Q: What does HSE06 hybrid DFT give for an O vacancy with added N near the interface of amorphous Al2O3 on amorphous InGaZnO4 (0.2 Å into the amorphous InGaZnO4 from interface 1) (remark: one site in one model; a lower structure may be missing; the defect moves or rebonds away from this site; includes a wider rearrangement of the stack; its depth differs with its charge; not checked against measurements)?
A: The energy change on passivation, atoms exchanged with N₂ molecules, Fermi level at midgap of amorphous InGaZnO₄ (negative if exothermic) is -0.79 eV and the energy of reaction for passivation from NH₃ with 3/2 H₂ given off, Fermi energy at midgap of amorphous InGaZnO₄ (negative = exothermic) is 0.32 eV.

Q: What does HSE06 hybrid DFT give for an As vacancy with added N near the interface of Al₂O₃ on GaAs(001) terminated by Ga (1.7 Å from interface 1 into the GaAs, whose upper (001) face is cation-terminated and abuts Al₂O₃) (remark: one site in one model; the defect moves or rebonds away from this site; includes a wider rearrangement of the stack; a lower state of another sort isn't counted; not checked against measurements)?
A: The passivation reaction energy E_r (products minus reactants) using N₂ molecules as the reference, with the Fermi level halfway between the GaAs band edges is -0.65 eV and the defect passivation reaction energy from NH₃ evolving 3/2 H₂, exothermic negative, E_F at midgap of GaAs is 0.46 eV.

Q: What does r2SCAN meta-GGA give for an O vacancy plus N close to the interface between SiO₂ and the (11̄00) face of GaN (0.7 Å deep in a-SiO₂, measured from interface 1) (remark: one site in one model; includes a wider rearrangement of the stack; not checked against measurements)?
A: The passivation reaction energy E_r (products minus reactants) using N₂ molecules as the reference, with the Fermi level halfway between the GaN band edges is 0.20 eV and the defect passivation reaction energy from NH₃ evolving 3/2 H₂, exothermic negative, E_F at midgap of GaN is 1.19 eV.

Task: estimate the r2SCAN meta-GGA result for model 3 of an N-containing O vacancy near the interface of SiO₂ on Si(001) (0.3 angstroms inside the silicon from interface 1) (remark: one site in one model; not checked against measurements).
Answer: energy of the passivation reaction with respect to free N₂ molecules, for a Fermi level at the center of the Si bandgap (negative values exothermic) -1.15 eV and passivation reaction energy ΔE_r (products minus reactants, NH₃ source, 3/2 H₂ by-product, E_F at mid-gap of Si) -0.16 eV

Task: estimate the HSE06 hybrid DFT result for an O vacancy plus N close to the interface between Al₂O₃ and the (110) face of In₀.₅Ga₀.₅As (in amorphous Al₂O₃, 0.3 Å from interface 1, where Al₂O₃ meets the top (110) surface of In₀.₅Ga₀.₅As) (remark: one site in one model; includes a wider rearrangement of the stack; not checked against measurements).
Answer: passivation reaction energy E_r (products minus reactants) using N₂ molecules as the reference, with the Fermi level halfway between the In₀.₅Ga₀.₅As band edges -0.65 eV and defect passivation reaction energy from NH₃ evolving 3/2 H₂, exothermic negative, E_F at midgap of In₀.₅Ga₀.₅As 0.46 eV

Q: What does HISS give for defect complex of an oxygen vacancy and an added nitrogen atom near the a-HfO₂/a-InGa₃Zn₂O₈ heterointerface (2.0 Å deep in a-HfO₂, measured from interface 1) (remark: one site in one model; includes a wider rearrangement of the stack; a lower state of another sort isn't counted; a lower structure may be missing; the defect moves or rebonds away from this site; not checked against measurements)?
A: The energy change on passivation, atoms exchanged with N₂ molecules, Fermi level at midgap of amorphous InGa₃Zn₂O₈ (negative if exothermic) is -0.43 eV and the energy of reaction for passivation from NH₃ with 3/2 H₂ given off, Fermi energy at midgap of amorphous InGa₃Zn₂O₈ (negative = exothermic) is 0.79 eV.

Task: estimate the HISS result for defect complex of an oxygen vacancy and an added nitrogen atom near the a-HfO₂/a-Al₂O₃ heterointerface (0.1 Å deep in a-Al₂O₃, measured from interface 1) (remark: one site in one model; the defect moves or rebonds away from this site; a lower structure may be missing; includes a wider rearrangement of the stack; not checked against measurements).
Answer: energy change on passivation, atoms exchanged with N₂ molecules, Fermi level at midgap of amorphous HfO₂ (negative if exothermic) 2.59 eV and energy of reaction for passivation from NH₃ with 3/2 H₂ given off, Fermi energy at midgap of amorphous HfO₂ (negative = exothermic) 3.81 eV

Q: What does HISS give for V_O + N near the interface of a-Al₂O₃ on bixbyite In₂O₃(001) (2.4 Å inside the bixbyite In₂O₃ layer, measured from interface 1) (remark: one site in one model; the defect moves or rebonds away from this site; includes a wider rearrangement of the stack; an unsure charge correction; not checked against measurements)?
A: The passivation reaction energy with respect to N₂ molecules, with the Fermi level at midgap of bixbyite In₂O₃ (negative = exothermic) is 1.50 eV and the passivation reaction energy (negative if exothermic) from NH3, releasing 3/2 H2 (Fermi level at mid-gap of bixbyite In2O3) is 2.73 eV.